formula & theory & valence offset (film less substrate) [eV] & conduction offset (film less substrate) [eV] \\
\hline
cubic BAs (110) with a cubic Si (111) overlayer & r²SCAN+rVV10 with HSE06 band edges & 0.158 & -0.481 \\